| Compound | Theory | Density [g/cm³] | Energy above competing phases [meV/atom] | Cohesive energy [eV/atom] | States at Fermi level [per eV per atom] |
|---|---|---|---|---|---|
| full-Heusler MnFe₂P | DFT-PBE | 7.69 | 179 | 4.54 | 0.76 |